DFT results

metathesis reaction MoO<sub>2</sub>Br<sub>2</sub> + BCl<sub>3</sub> → MoO<sub>2</sub>BrCl + BBrCl<sub>2</sub> in the gas phase
functional: PW6B95-D3(BJ)//ωB97X-D3(BJ)
remark: not checked against measurements
TS enthalpy at 298 K relative to separated reactants (singlet pathway, step 2 of 2): 48.8 kJ/mol

gas-phase reaction HfCp2Cl2 + SiH(OSiH3)3 → HfHCp2Cl + SiCl(OSiH3)3, second reactant: a molecular model of a hydride; surface modeled: silica
functional: PW6B95-D3(BJ)//ωB97X-D3(BJ)
remark: not checked against measurements; part of the path wasn't followed, so the barrier may be higher
enthalpy of the singlet transition state relative to the separated reactants at 298 K: 75.1 kJ/mol

the gas-phase ligand exchange TaCl5 + Al(N(CH3)2)3 → Ta(N(CH3)2)Cl4 + Al(N(CH3)2)2Cl
functional: ωB97M-V//ωB97X-D3(BJ)
remark: not checked against measurements; a lower saddle may exist
TS enthalpy at 298 K relative to separated reactants (singlet pathway, step 2 of 2): -78.9 kJ/mol

gas-phase conversion of TaBr<sub>5</sub> to Ta(NH<sub>2</sub>NH)Br<sub>4</sub> via protonolysis by N<sub>2</sub>H<sub>4</sub> with release of HBr
functional: r2SCAN-D4//ωB97X-D3(BJ)
remark: the same calculation in ωB97M-V missed its lab check on activation energies
TS enthalpy at 298 K relative to separated reactants (singlet pathway, step 1 of 2): -32.7 kJ/mol

the gas-phase ligand exchange BCl3 + AlI3 → BCl2I + AlClI2
functional: ωB97M-V//ωB97X-D3(BJ)
remark: not checked against measurements
TS enthalpy at 298 K relative to separated reactants (singlet pathway, step 2 of 2): -6.0 kJ/mol

gas-phase silylation Ru(MeCp)2 + SiH4 → Ru(MeCp)(SiH3) + MeCpH, MeCpH: 1-methylcyclopentadiene
functional: PW6B95-D3(BJ)//ωB97X-D3(BJ)
remark: not checked against measurements
TS enthalpy at 298 K relative to separated reactants (singlet pathway, step 2 of 2): 156.8 kJ/mol

metathesis reaction Ta(CH<sub>3</sub>)<sub>3</sub>Cl<sub>2</sub> + AlH<sub>3</sub> → TaH(CH<sub>3</sub>)<sub>2</sub>Cl<sub>2</sub> + AlH<sub>2</sub>(CH<sub>3</sub>) in the gas phase
functional: r2SCAN-D4//ωB97X-D3(BJ)
remark: not checked against measurements; one step's saddle wasn't found in DFT
TS enthalpy at 298 K relative to separated reactants (singlet pathway, step 2 of 2): -51.6 kJ/mol

metathesis reaction WOF<sub>4</sub> + AlH<sub>3</sub> → WH(O)F<sub>3</sub> + AlH<sub>2</sub>F in the gas phase
functional: CCSD(T)//ωB97X-D3(BJ)
remark: not checked against measurements; its basis overbinds saddles with such heavy atoms, so the barrier is probably too low
TS enthalpy at 298 K relative to separated reactants (singlet pathway, step 2 of 2): -104.4 kJ/mol